## Rb3Bi2NpTe6 (C2/m)
r2SCAN+rVV10 results
net moment: 0.00 μB per atom

## LiMn2TiO6 (P1)
r2SCAN+U results
net moment: 0.70 μB per atom

## Ba2UNpO6 (P-1)
r2SCAN+U results
net moment: 0.50 μB per atom

## TlAgPuBr5 (C2/c)
r2SCAN+U results
net moment: 0.62 μB per atom

## Rb2CuBrCl3 (Aea2)
r2SCAN+U+rVV10 results
net moment: 0.14 μB per atom

## CeAsS (Pnma)
r²SCAN results
net moment: 0.00 μB per atom

## Ba7Ir12B12 (R-3m)
r²SCAN results
net moment: 0.03 μB per atom

## K3CeNp2Se6 (C2/m)
r2SCAN+rVV10 results
net moment: 0.75 μB per atom